Within DFT (PBEsol), monoclinic CoIr2Ge4 in #12 is found to have a magnetic moment of 0.1 μB per atom.
hexagonal Mg2RuIn in #194 was studied in hybrid DFT (HSE06), where its density of states within about 0.2 eV of the Fermi level equals 0.369 states/eV per atom.